hexagonal Zn₃Pt₂Ba (space group P6/mmm) by PET-MAD-S 1.6 (machine-learned potential) → incompressibility 91 GPa
monoclinic PbAgCl₃ (space group Pm) by SevenNet-0 (machine-learned potential) → incompressibility 15 GPa